1. orthorhombic CaCuAg2Al2 (Cmmm, #65): DFT (r2SCAN) formation energy -0.27 eV per atom
2. PbO (Imm2): r2SCAN+rVV10 shifted to the HSE06 gap na(589 nm) 2.97, index of refraction for b-polarized light (589 nm) 3.04, refractive index along the c axis at 589 nm 2.76 [experiment: PbO (litharge, P4/nmm): refractive index = 2.665 (at 671 nm, in the basal plane, lithium line), refractive index = 2.535 (at 671 nm, along c, lithium line)]
3. orthorhombic V12WSi3 (Pmmm, #47): DFT (r2SCAN) first-neighbor distance r(V–V) 2.28 angstrom, minimum vanadium–silicon bond distance d_min 2.60 angstrom, minimum vanadium–tungsten bond distance d_min 2.64 angstrom
4. orthorhombic Zr2Ni3As3 (Pnma, #62): DFT (r2SCAN) As 4p electron count per atom (filled states) 3.8, occupied As 4p band centre relative to EF -4.61 eV
5. hexagonal KPbSb (P63mc, #186): r2SCAN+rVV10 principal EFG component Vzz at the K site -0.37 ×10²¹ V/m², EFG asymmetry parameter η at the K site 0.00, size of the K NMR quadrupolar coupling CQ 0.544 MHz, highest NQR transition frequency for K 0.272 MHz, principal EFG component Vzz at the Pb site -19.2 ×10²¹ V/m², EFG asymmetry parameter η at the Pb site 0.00
6. orthorhombic FeCo14Zn (Amm2, #38): DFT (r2SCAN) Fe 3d electron count per atom (filled states) 6.7, occupied Fe 3d band centre relative to EF -3.17 eV, Co 3d electron count per atom (filled states) 7.8, occupied Co 3d band centre relative to EF -2.77 eV, Zn 3d electron count per atom (filled states) 9.9, occupied Zn 3d band centre relative to EF -7.82 eV
7. monoclinic CaAu2F12 (C2, #5): r2SCAN+rVV10 hole effective mass at 7 degrees from the crystallographic a direction 5.8 mₑ, effective mass of holes at 7° to the ab-plane normal 18 mₑ, hole effective mass along the b axis 21 mₑ
8. orthorhombic Sr3Mg6Zn5 (Pmmn, #59): DFT (r2SCAN) electronic density of states at the Fermi level N(EF) 0.50 per eV per atom
9. Ta2Te (C2/m): DFT (r2SCAN) first-neighbor distance r(Ta–Ta) 2.77 angstrom, minimum tantalum–tellurium bond distance d_min 2.79 angstrom
10. orthorhombic Y3Co3Ga8 (Immm, #71): DFT (r2SCAN) ⟨q_Bader⟩(Y) 1.61 e, ⟨q_Bader⟩(Co) -0.30 e, ⟨q_Bader⟩(Ga) -0.49 e
11. SrAgIn3 (I4mm): DFT (r2SCAN) hyperbolic spectral bandwidth Δ(ħω) 0.00 eV, mean interband ε″ (800–2500 nm) 23
12. Ti5SbP2 (I4/mcm): DFT (r2SCAN) density of states at the Fermi level with spin-orbit coupling 0.46 per eV per atom
13. tetragonal Sc6InBi (P4/mmm, #123): DFT (r2SCAN) interband ε2 at 3 eV 11, interband ε2 at 5 eV 7.5
14. monoclinic Y2Ti4Al3N3 (C2/c, #15): DFT (r2SCAN) intraband plasma frequency 2.36 eV, r.m.s. Fermi speed 2.51 ×10⁵ m/s, figure of merit ρ0λ 23.6 ×10⁻¹⁶ Ω m², minimum plasma frequency 1.65 eV, largest principal value of ωp 2.84 eV, ρλ along the most favorable axis 17.4 ×10⁻¹⁶ Ω m²
15. C6H11N7O4 (P-1): r2SCAN+rVV10 N 2p electron count per atom (filled states) 3.7, normalized first moment of the occupied N 2p projected density of states about the VBM -6.03 eV
16. orthorhombic Na2Sb(SO4)F3 (Cmce, #64): r2SCAN + spin-orbit coupling r2SCAN band gap with spin-orbit coupling 5.04 eV
17. Pt2AuAl (P4/mmm): DFT (r2SCAN) interband ε2 at 3 eV 8.8, interband ε2 at 5 eV 6.3
18. orthorhombic Ni14CuGe (Amm2, #38): DFT (r2SCAN) principal EFG component Vzz at the Cu site 3.58 ×10²¹ V/m², EFG asymmetry parameter η at the Cu site 0.46, size of the Cu NMR quadrupolar coupling CQ 19.0 MHz, highest NQR transition frequency for Cu 9.85 MHz, principal EFG component Vzz at the Ge site 2.26 ×10²¹ V/m², EFG asymmetry parameter η at the Ge site 0.36
19. tetragonal Pd7AgSe2 (I4/mmm, #139): DFT (r2SCAN) calculated bandgap energy 0.00 eV
20. orthorhombic Ca2RuPdSn4 (Amm2, #38): DFT (r2SCAN) minimum ruthenium–tin bond distance d_min 2.74 angstrom, minimum palladium–tin bond distance d_min 2.76 angstrom, minimum calcium–ruthenium bond distance d_min 3.03 angstrom, minimum calcium–palladium bond distance d_min 3.05 angstrom
21. SrLaTi2O6 (Pc): r2SCAN+U DOS effective mass md* of the conduction band 0.73 mₑ, electron effective density of states (Nc) at 300 K 1.6e+19 cm^-3, gap to the next-higher conduction band in the same spin channel 0.11 eV, energy distance to the bottom of the conduction band of opposite spin 0.31 eV, hole effective mass 2.4 mₑ, hole DOS effective mass 4.3 mₑ
22. Nb6WSn (Pm-3), 119Sn Mössbauer spectrum: DFT (r2SCAN) Sn isomer shift relative to CaSnO3 or SnO2 1.45 mm/s, tin quadrupole splitting Δ 0.00 mm/s
23. rhombohedral BaSr2Zn2Si2 (R-3m, #166): r2SCAN+rVV10 electron population outside the atomic regions per formula unit 0.44
24. monoclinic Tl3RhO3 (P21/m, #11): r2SCAN+rVV10 average Bader volume of Tl 26.1 Å³, average Bader volume of Rh 12.2 Å³, average Bader volume of O 11.2 Å³
25. monoclinic NiAu2ScO6 (C2/c, #15): r2SCAN+U formation energy -1.20 eV per atom
26. monoclinic PdTiSe4 (P2/m, #10): r2SCAN+rVV10 formation energy -0.75 eV per atom
27. Pd4Ag (R-3m): DFT (r2SCAN) calculated bandgap energy 0.00 eV
28. Ba2SrWO6 (I4/m): DFT (r2SCAN) principal EFG component Vzz at the Ba site -11.1 ×10²¹ V/m², EFG asymmetry parameter η at the Ba site 0.00, size of the Ba NMR quadrupolar coupling CQ 63.5 MHz, highest NQR transition frequency for Ba 31.7 MHz, principal EFG component Vzz at the Sr site -0.41 ×10²¹ V/m², EFG asymmetry parameter η at the Sr site 0.00
29. tetragonal Pd2In2Bi (P4/mbm, #127): DFT (r2SCAN) lightness (L*) 88, a* -3, b* coordinate in CIELAB colour space 5, C* value in CIELAB color space 5
30. γ′-Fe3PdN: DFT (r2SCAN) average Bader volume of Fe 10.1 Å³, average Bader volume of Pd 17.8 Å³, average Bader volume of N 8.7 Å³
31. hexagonal ordered UGa1.5Al0.5 (P63/mmc, #194): DFT (r2SCAN) interband ε2 at 0.5 eV 61, interband ε2 at 0.75 eV 62, interband ε2 at 1 eV 54, interband ε2 at 1.25 eV 47, interband ε2 at 1.5 eV 32, interband ε2 at 2 eV 31
32. rhombohedral ordered GeSe0.5S0.5 (R3m, #160): r2SCAN+rVV10 bulk/shear modulus ratio 1.83, longitudinal speed of sound 3.06 km/s, shear sound velocity 1.72 km/s, Debye sound velocity vD 1.92 km/s, T_Debye 195 K, glass limit of κ_lat 0.42 W m-1 K-1